Formula; Case; Method; Remark; Result
the aqueous reaction HF + Si(OH)3(OB(OH)2) → BF(OH)2 + Si(OH)4; undissociated molecules at 1 mol/L in pure water, no explicit solvent; DLPNO-CCSD(T)/CBS//B3LYP-D4 plus ωB97M-V/SMD solvation; "ωB97M-V favors borates' fluorination far too much, to judge by measurements; the continuum hydrates HF too weakly"; ΔG of reaction (25 °C) -23.3 kJ/mol
reaction CH3COOH + Si(CH3)3(OSiH3) → Si(CH3)3(OC(O)(CH3)) + SiH3(OH) in aqueous solution; undissociated molecules at 1 mol/L in pure water, no explicit solvent; ωB97M-V/SMD//B3LYP-D4; checked against only a few measurements; "ΔG of reaction (25 °C) 18.7 kJ/mol; electronic energy of reaction 18.2 kJ/mol"